HISS gives orthorhombic CuTi5 (Cmmm) (constrained to the V5Cu lattice) a density of states within about 0.2 eV of the Fermi level of 0.717 states/eV per atom.
r2SCAN-L gives tetragonal CuWTi2 (P4/mmm) (constrained to the Ti2WAl lattice) a density of states within about 0.2 eV of the Fermi level of 1.032 states/eV per atom and a mean Fermi velocity of 3.126 10⁵ m/s.